Computed values

We ran PET-OMAD-S (machine-learned potential) on Zn₃SiO₅ (P4/nmm) (-0.5% (001) biaxial strain) and found that its energy relative to the unstrained cell is 0.340 meV/atom and its mean in-plane stress, positive in tension is -1.040 GPa.